Calculated properties

r²SCAN run on GaZnPtMn in I-4m2, no. 119 finished: size of the Zn NMR quadrupolar coupling CQ = 7.27 MHz, frequency of the uppermost Zn NQR line = 2.18 MHz, Vzz(Ga) = -2.31 ×10²¹ V/m², asymmetry parameter of the electric field gradient at Ga = 0.00, size of the Ga NMR quadrupolar coupling CQ = 9.56 MHz, frequency of the uppermost Ga NQR line = 4.78 MHz
r²SCAN run on Zn6MgSr2 in P-3m1, no. 164 finished: size of the Mg NMR quadrupolar coupling CQ = 0.954 MHz, frequency of the uppermost Mg NQR line = 0.286 MHz, Vzz(Zn) = -1.81 ×10²¹ V/m², asymmetry parameter of the electric field gradient at Zn = 0.66, size of the Zn NMR quadrupolar coupling CQ = 5.34 MHz, frequency of the uppermost Zn NQR line = 1.50 MHz
r2SCAN+rVV10 run on NaLiBa2Br6 in P21/c finished: size of the Li NMR quadrupolar coupling CQ = 0.060 MHz, frequency of the uppermost Li NQR line = 0.034 MHz, Vzz(Ba) = -4.35 ×10²¹ V/m², asymmetry parameter of the electric field gradient at Ba = 0.33, size of the Ba NMR quadrupolar coupling CQ = 24.8 MHz, frequency of the uppermost Ba NQR line = 12.6 MHz
r²SCAN run on Ca2Mn2C3 in C2/m finished: size of the Mn NMR quadrupolar coupling CQ = 41.5 MHz, frequency of the uppermost Mn NQR line = 11.5 MHz
r²SCAN run on AlNi6Cr in P4/mmm, no. 123 finished: size of the Al NMR quadrupolar coupling CQ = 0.183 MHz, frequency of the uppermost Al NQR line = 0.055 MHz
r2SCAN+U run on NbCrMnO6 in P4_2nm, no. 102 finished: size of the Cr NMR quadrupolar coupling CQ = 2.80 MHz, frequency of the uppermost Cr NQR line = 1.40 MHz, Vzz(Nb) = -4.34 ×10²¹ V/m², asymmetry parameter of the electric field gradient at Nb = 0.36, size of the Nb NMR quadrupolar coupling CQ = 33.6 MHz, frequency of the uppermost Nb NQR line = 5.54 MHz
r²SCAN run on CuPt3Sc2Si4 in P-4m2, no. 115 finished: size of the Cu NMR quadrupolar coupling CQ = 4.05 MHz, frequency of the uppermost Cu NQR line = 2.02 MHz
r²SCAN run on CuNaRbF6 in Ima2, no. 46 finished: size of the Na NMR quadrupolar coupling CQ = 5.29 MHz, frequency of the uppermost Na NQR line = 2.71 MHz, Vzz(Cu) = -2.24 ×10²¹ V/m², asymmetry parameter of the electric field gradient at Cu = 0.05, size of the Cu NMR quadrupolar coupling CQ = 11.9 MHz, frequency of the uppermost Cu NQR line = 5.96 MHz
r2SCAN+rVV10 run on MnSbSe4 in C2/m, no. 12 finished: size of the Sb NMR quadrupolar coupling CQ = 25.0 MHz, frequency of the uppermost Sb NQR line = 7.50 MHz
r²SCAN run on GaRu3Mo2 in P4/mmm, no. 123 finished: size of the Ga NMR quadrupolar coupling CQ = 9.18 MHz, frequency of the uppermost Ga NQR line = 4.59 MHz
r²SCAN run on Ca3Hf3MoN8 in R-3m finished: size of the Hf NMR quadrupolar coupling CQ = 770 MHz, frequency of the uppermost Hf NQR line = 149 MHz, Vzz(Mo) = 1.44 ×10²¹ V/m², asymmetry parameter of the electric field gradient at Mo = 0.00, size of the Mo NMR quadrupolar coupling CQ = 0.768 MHz, frequency of the uppermost Mo NQR line = 0.230 MHz
r²SCAN run on Al2Ga8NiLa3 in Pmmm, no. 47 finished: size of the Al NMR quadrupolar coupling CQ = 10.9 MHz, frequency of the uppermost Al NQR line = 3.18 MHz
r2SCAN+rVV10 run on LaSr2BaSe4 in P2/m, no. 10 finished: size of the La NMR quadrupolar coupling CQ = 7.71 MHz, frequency of the uppermost La NQR line = 1.61 MHz
r²SCAN run on Bi2GdO4I in P4/mmm, no. 123 finished: size of the Bi NMR quadrupolar coupling CQ = 197 MHz, frequency of the uppermost Bi NQR line = 32.8 MHz, Vzz(O) = 6.86 ×10²¹ V/m², asymmetry parameter of the electric field gradient at O = 0.81, size of the O NMR quadrupolar coupling CQ = 4.25 MHz, frequency of the uppermost O NQR line = 1.16 MHz
r2SCAN+rVV10 run on KMnZrSe3 in Cmcm finished: size of the Mn NMR quadrupolar coupling CQ = 26.5 MHz, frequency of the uppermost Mn NQR line = 7.83 MHz, Vzz(Zr) = 1.70 ×10²¹ V/m², asymmetry parameter of the electric field gradient at Zr = 0.37, size of the Zr NMR quadrupolar coupling CQ = 7.22 MHz, frequency of the uppermost Zr NQR line = 2.11 MHz
r²SCAN run on SrGeO3 in P2_1/c, no. 14 finished: size of the Ge NMR quadrupolar coupling CQ = 73.4 MHz, frequency of the uppermost Ge NQR line = 11.7 MHz